Computed values

Task: estimate the r2SCAN+rVV10 result for orthorhombic antipolar Hf₀.₅Zr₀.₅O₂ (space group No. 61, Pbca) containing barium on 3.12% of its cation sites and charge-balancing oxygen vacancies on 1.56% of its O sites (zero pressure, one Zr₁₆Hf₁₅BaO₆₃ SQS).
Answer: effective coordination number of barium 7.2, mean interatomic distance from Ba to its bonded neighbors 2.617 Å, effective coordination number of hafnium 6.7, mean interatomic distance from Hf to its bonded neighbors 2.129 Å, effective coordination number of zirconium 6.7 and mean interatomic distance from Zr to its bonded neighbors 2.146 Å

Q: What does r2SCAN+rVV10 give for Ba-doped polar orthorhombic HfO₂ (Pca2₁) with Ba on 3.12% of cation sites and charge-compensating vacancies on 1.56% of O sites ((001) film, +3% biaxial strain, one Hf₃₁BaO₆₃ SQS)?
A: The effective coordination number of barium is 7.0, the mean interatomic distance from Ba to its bonded neighbors is 2.623 Å, the effective coordination number of hafnium is 6.3, the mean interatomic distance from Hf to its bonded neighbors is 2.135 Å, the effective coordination number of oxygen is 3.2 and the mean interatomic distance from O to its bonded neighbors is 2.137 Å.

Task: estimate the r2SCAN+rVV10 result for HfO₂ in the orthorhombic Pbcn structure with 9.38% Ba on the cation sublattice and 4.69% charge-compensating vacancies on the O sublattice (zero pressure, one Hf₂₉Ba₃O₆₁ SQS).
Answer: effective coordination number of barium 6.9, mean interatomic distance from Ba to its bonded neighbors 2.618 Å, effective coordination number of hafnium 5.8, mean interatomic distance from Hf to its bonded neighbors 2.094 Å, effective coordination number of oxygen 2.9 and mean interatomic distance from O to its bonded neighbors 2.100 Å

Task: estimate the r2SCAN+rVV10 result for Ba-doped polar orthorhombic Hf₀.₅Zr₀.₅O₂ (Pca2₁) with Ba on 3.12% of cation sites and charge-compensating vacancies on 1.56% of O sites ((111) film, -2% biaxial strain, one Zr₁₆Hf₁₅BaO₆₃ SQS).
Answer: effective coordination number of barium 6.9, mean interatomic distance from Ba to its bonded neighbors 2.579 Å, effective coordination number of hafnium 6.7, mean interatomic distance from Hf to its bonded neighbors 2.115 Å, effective coordination number of zirconium 6.7 and mean interatomic distance from Zr to its bonded neighbors 2.131 Å